First-principles data

intergranular diffusion of Ag along the Σ5 (310)[001] symmetrical tilt boundary in fcc Cu; DFT (r2SCAN) (remark: this method missed its lab check; may depend on the cell's width); E_a along [001], with any defect formation energy included 1.56 eV; E_a along [1-30], with any defect formation energy included 1.62 eV; activation energy difference relative to bulk diffusion, along the easiest direction -0.24 eV; minimum Q_gb plus segregation energy, relative to lattice diffusion -1.03 eV